Calculated properties

## Ta$_2$N (space group P6$_3$/mmc), with the lattice vectors of Mo$_2$N
r²SCAN-L results
calculated E$_{gap}$: 0.00 eV
experiment: unstrained Ta2N (phase not stated): band gap = 0 eV (metallic, no gap)

## ordered In$_{0.5}$Al$_{0.5}$P$_{0.5}$As$_{0.5}$ (space group Pmm2), +1.5% [001] uniaxial strain, lateral dimensions fixed
HSE06 results
wavenumber of the lowest-lying optical phonon at the Brillouin zone centre (negative if imaginary): 52.72 cm^-1

## K$_4$NiP$_2$S$_8$ (space group P$\bar{1}$)
HSE06 results
mass per unit volume: 2.178 g/cm³
⟨d$_{NN}$⟩: 2.355 Å
unit-cell parameter a: 6.518 Å
b-axis length: 6.945 Å
c-axis length: 9.152 Å
average distance from the Ni site to its 4 nearest neighbors: 2.216 Å

## MgAlB$_4$ (space group P6/mmm), superlattice period 1 + 1
CHGNet 0.3.0 (machine-learned potential) results
cell volume per atom: 9.1 Å³ per atom

## SrCaSeTe (space group R3m)
PET-OMat-S+D3(BJ) (machine-learned potential) results
compression modulus: 43 GPa

## TiO (space group P$\bar{6}$2m)
r²SCAN+SOC results
N(E) within ~0.2 eV of E$_F$: 0.110 states/eV per atom

## W4Nb3Mo (space group Cm), +1.5% biaxial strain in the (001) plane
PET-MAD-S 1.6 (machine-learned potential) results
cell volume per atom: 17.0 Å³ per atom

## TiTaMo2 (space group Pmmm)
EAM (force field) results
cell volume per atom: 16.6 Å³ per atom

## LiTlC (space group F$\bar{4}$3m)
TM results
heat of formation: 0.76 eV/atom

## V$_3$C$_4$ (space group Immm)
r2SCAN results
cell volume per atom: 8.0 Å³ per atom

## CsScGeBr$_3$Cl$_3$ (space group P1), with the lattice vectors of RbScGeBr$_3$Cl$_3$
PBEsol results
remark: without LO-TO splitting
highest optical phonon frequency at Γ: 306 cm^-1

## CoPtSe$_4$ (space group P2/m)
rVV10 results
heat of formation: -0.31 eV/atom

## CdZn$_2$Se$_2$Te (space group Cmc2$_1$)
PET-OMAD-S+D3(BJ) (machine-learned potential) results
remark: without LO-TO splitting
highest optical phonon frequency at Γ: 230 cm^-1

## Ni$_2$Ag$_3$ (space group R$\bar{3}$m)
PBEsol results
C$_{13}$: 96.69 GPa
C$_{33}$: 246.4 GPa
C$_{44}$: 43.66 GPa
maximum spin magnetic moment on a single atom: 0.229 μB
Poisson's ratio ν$_H$ in the Hill approximation: 0.344
longitudinal sound velocity v$_l$ (polycrystalline): 4.628 km/s

## MgPd2In3 (space group P6/mmm)
r2SCAN results
mass per unit volume: 7.589 g/cm³
⟨d$_{NN}$⟩: 2.848 Å
unit-cell parameter a: 5.813 Å
c-axis length: 4.348 Å
average distance from the In site to its 8 nearest neighbors: 2.827 Å

## Ga$_2$SbSe (space group P4/mmm)
r2SCAN results
N(E) within ~0.2 eV of E$_F$: 0.318 states/eV per atom